Calculated properties

hybrid DFT (HSE06) predicts that AuCuSn (Imm2) has a theoretical band gap of 0.00 eV.

r²SCAN+D3(BJ) predicts that Li2YScI8 (C2/m) has a maximum zone-centre phonon frequency ω_max of the modelled cell of 271.3 cm⁻¹ and an E_mix (ref. LiYI4 and LiScI4, both P2/m) of 1.928 meV per atom.

hybrid DFT (HSE06) gives tetragonal LaTi2Ga2 (I4/mmm) (remark: doubtful) a mean atomic volume of 21.5 A^3/atom.

r²SCAN0 gives thortveitite-type indium germanate a theoretical minimum direct band gap of 5.011 eV. Experiment gives it a band gap of 4.43 eV.

r²SCAN+D3(BJ)-ATM predicts that rhombohedral BaSrSe2O6 (R-3) (uniaxial strain ∥ [1-100]: +1.5%) has a theoretical minimum direct band gap of 4.980 eV.

SevenNet-l3i5 (machine-learned potential) gives monoclinic BaSr2Zn3O6 (C2) a B_0 of 87 GPa.

HSE06+D3(BJ) gives rhombohedral Sb2S2Te (R-3m) ((0001) in-plane biaxial strain of -0.75%) a theoretical band gap of 1.24 eV.

DFT (LDA) predicts that rhombohedral SrPtAuZn (R3m) (remark: doubtful: it includes the strain energy of another functional's geometry) has an E_form of -0.59 eV/atom.

DFT (r2SCAN) gives BaScP (P4/nmm) a mean atomic volume of 32.3 A^3/atom.

DFT (PBEsol) gives Zr3FeO (Pm-3m) (on the lattice of Zr3TiO) a magnetic moment of 0.47 μB/atom.

hybrid DFT (HSE06) gives monoclinic BaAg2SiS2Te2 (C2) (biaxially strained by +2.4% in the (001) plane, cell otherwise fixed) a mean nearest-neighbour distance of 2.511 Å, a minimum first-shell distance around Si of 2.119 Å and a longest Si bond length in the first coordination shell of 2.119 Å.

hybrid DFT (HSE06) gives orthorhombic Sr2MgCu (Cmmm) a density of states within about 0.4 eV of the Fermi energy of 0.728 states/eV per atom and a maximum zone-centre phonon frequency ω_max of the modelled cell of 162.8 cm⁻¹.

PET-OMat-S (machine-learned potential) gives trigonal Rh2Al2Sn (P-3m1) (remark: without LO-TO splitting) a top zone-centre optical mode of 322 cm⁻¹.

bond-order (force field) gives monoclinic ordered CdSe0.25Te0.75 (Pm) ((001) in-plane biaxial strain of -1.5%) a lowest ω_opt(Γ) (< 0 if imaginary) of 48.11 cm⁻¹.

DFT (r2SCAN) gives tetragonal Ti4Zn (I4/mmm) a ρ_calc of 5.151 g/cm^3, a mean nearest-neighbour distance of 2.823 Å, a lattice parameter a of 2.883 Å, a lattice parameter c of 19.92 Å and an average Zn-site bond length (8 nearest neighbors) of 2.784 Å.

DFT (LDA) gives cubic Ru2Si (Fm-3m) a mean atomic volume of 14.1 A^3/atom.

hybrid DFT (HSE06) gives monoclinic CuHg2TlTe4 (Cm) an E_form of -0.24 eV/atom.

DFT (r2SCAN) predicts that cubic Cr3Al (Pm-3n) (fixed Cr3Si cell) has a lowest ω_opt(Γ) (< 0 if imaginary) of 193.9 cm⁻¹.

DFT (r2SCAN) predicts that Ba3PtAu2Sb3 (R32) has a lowest ω_opt(Γ) (< 0 if imaginary) of 45.80 cm⁻¹.

DFT (PBEsol) gives hexagonal Ba2Rh (P6_3mc) a C33 of 12.83 GPa, a C44 of 3.94 GPa, a free-carrier plasma energy averaged over all directions of 2.771 eV, an unscreened plasma energy in the basal plane of 2.611 eV, a ħω_p,c of 3.064 eV and a ρ × λ (directional average) of 27.01 10⁻¹⁶ Ω m².

AK13 gives cubic Ba2GaNbO6 (Fm-3m) (remark: doubtful) a m_e* of 2.14 m₀.

rVV10 gives trigonal HfZrS3Te (P3m1) a density of states within about 0.2 eV of the Fermi energy of 0.247 states/eV per atom, a VRH shear modulus G of 21.82 GPa, an E_VRH of 54.45 GPa, a C11 of 110.0 GPa, a C12 of 24.11 GPa and a C13 of 11.97 GPa.

DFT (r2SCAN) gives pyrochlore cadmium pyrotantalate (remark: doubtful: two programs disagree under PBEsol) a static relative permittivity of 118.5.

SevenNet-l3i5 (machine-learned potential) predicts that tetragonal Pt3Cd (P4/mmm) has a VRH shear modulus G of 41.67 GPa, an E_VRH of 116.7 GPa, a C11 of 263.4 GPa, a C12 of 148.5 GPa, a C13 of 175.1 GPa and a C33 of 230.8 GPa.

PET-OMat-S (machine-learned potential) gives Hg2BC2 (I4/mmm) an E_form of 1.29 eV/atom.

DFT (r2SCAN) predicts that triclinic Na2InAlSeS3 (P1) has a static relative permittivity of 7.5.

DFT (PBEsol) predicts that tetragonal ZrAg2Ga (I4/mmm) has a lowest ω_opt(Γ) (< 0 if imaginary) of 115.5 cm⁻¹.

DFT (r2SCAN) gives cubic ordered Hg0.25Zn0.75Se (P-43m) an E_form of -0.68 eV/atom.

optB88-vdW gives hexagonal MgYCu2 (P6_3/mmc) (remark: doubtful: it includes the strain energy of another functional's geometry) an E_form of -0.26 eV/atom.

DFT (r2SCAN) gives orthorhombic Ga3AlNP3 (Pmm2) a m_e* of 0.20 m₀.

hybrid DFT (HSE06) predicts that ZrPtGe (P63mc) has a B_0 of 156 GPa.

DFT (r2SCAN) predicts that triclinic PbB2ZrS3O3 (P1) has an E_form of -1.79 eV/atom.